Computed values

orthorhombic Cs2GeP2 [Ibam] was studied in DFT (PBEsol), where its lowest ω_opt(Γ) (< 0 if imaginary) equals 39.77 cm⁻¹, its average high-frequency dielectric constant equals 6.095 and its direction-averaged n(0) equals 2.469.
rhombohedral Li2TaBiO6 [R3] (+1% biaxial strain in the (0001) plane) was studied in DFT (PBEsol), where its lowest ω_opt(Γ) (< 0 if imaginary) equals 153.6 cm⁻¹, its average high-frequency dielectric constant equals 6.151, its direction-averaged n(0) equals 2.480 and its Δn (n_e − n_o) equals 0.102.
Within N12, Si2CGe [P63mc] is found to have a lowest ω_opt(Γ) (< 0 if imaginary) of 65.40 cm⁻¹.
monoclinic C3BrN [P21/m] was studied in r2SCAN+D3(BJ), where its lowest ω_opt(Γ) (< 0 if imaginary) equals 39.13 cm⁻¹.
ScRh2Ag [P4/mmm] was studied in DFT (PBEsol), where its lowest ω_opt(Γ) (< 0 if imaginary) equals 114.8 cm⁻¹, its 300 K lattice-scattering resistivity in the basal plane equals 24.81 micro-ohm cm, its ρ_ph(300 K) along c equals 29.04 micro-ohm cm, its λ equals 0.484 and its electronic mean free path at room temperature equals 3.220 nm.
Within r2SCAN meta-GGA, Ir4NiSi2 [R-3m] (+1.5% biaxial strain in the (0001) plane) is found to have a lowest ω_opt(Γ) (< 0 if imaginary) of 109.8 cm⁻¹.
Within DFT (PBEsol), cubic In2MnCdF6 [Fm-3m] (on the lattice of In2MnZnF6) is found to have a lowest ω_opt(Γ) (< 0 if imaginary) of -101.4 cm⁻¹.
orthorhombic Ru2CuAl [Pmmm] was studied in DFT (PBEsol), where its lowest ω_opt(Γ) (< 0 if imaginary) equals 158.3 cm⁻¹.
Within BEEF-vdW, trigonal HfTi2GeC4 [P3m1] is found to have a lowest ω_opt(Γ) (< 0 if imaginary) of 73.56 cm⁻¹.
tetragonal Rh2AgGa3 [P4/mmm] was studied in SevenNet-l3i5 (machine-learned potential) (remark: doubtful: it relaxed to a cell whose proportions differ from the given one's by over 8%), where its lowest ω_opt(Γ) (< 0 if imaginary) equals 22.53 cm⁻¹.
Within r2SCAN meta-GGA, tetragonal Ca5Se4Te [I4/m] (-2% biaxial strain in the (001) plane) is found to have a lowest ω_opt(Γ) (< 0 if imaginary) of 77.02 cm⁻¹, an average high-frequency dielectric constant of 5.344, a direction-averaged n(0) of 2.312 and a Δn (n_e − n_o) of -0.015.
Within SOGGA, tetragonal SrLa2S2H4 [I4/mmm] is found to have a lowest ω_opt(Γ) (< 0 if imaginary) of 74.74 cm⁻¹, an average high-frequency dielectric constant of 6.706 and a direction-averaged n(0) of 2.590.